Compound  Symmetry  Functional  Result
Ta₂ZnAl  I4/mmm  DFT-r2SCAN  volumetric mass density 11.62 g/cm^3; mean nearest-neighbour distance 2.784 Å; a-axis lattice constant 3.938 Å; c 8.371 Å; Zn-site bond length averaged over the 12 nearest neighbours 2.844 Å
In₃GaS₆  R3  MACE-MPA-0 (machine-learned potential)  formation energy -0.5 eV atom⁻¹